Calculated properties

At the r²SCAN+rVV10 level, NaBa4Sb3O (I4/mcm) shows a formation energy of -1.56 eV per atom. At the r²SCAN+rVV10 level, rhombohedral WSi2As2P2 (R3m, no. 160) shows a formation energy of -0.21 eV per atom. At the r²SCAN+rVV10 level, rhombohedral Ge2PoI2 (R3m, no. 160) shows a formation energy of -0.11 eV per atom. According to PBEsol, cubic ordered Ag3Cd0.5Zn0.5 (Fm-3m, no. 225) has a formation energy of -0.04 eV per atom.